Crystal	Symmetry	System	Functional	Remark	Result
FrK2NbO4	I-42m	(100) surface, 6.5 Å film	HSE06	-	theoretical band-gap energy 4.30 eV
Ba2IrO4	I4/mmm, #139	S on the O site (next to 1 Ir), 1 in 20	r²SCAN+D3(BJ)	-	N(E) within ~0.4 eV of E_F 0.466 states/eV per atom
B2 PdCu	-	Ru on the Cu site, 1 in 16	PBEsol	-	N(E) within ~0.4 eV of E_F 0.828 states/eV per atom; spin polarisation near the Fermi level -3.52 %; total magnetic moment per cell 3.05 μ_B; maximum site-projected spin moment 1.667 μ_B
In5Ga3Te4Se4	Cm, #8	neutral vacancy on the Se sublattice (site 1 of 4), 48-atom cell, from the pure elements	LDA	doubtful: it includes the strain energy of another functional's geometry	E_form 2.33 eV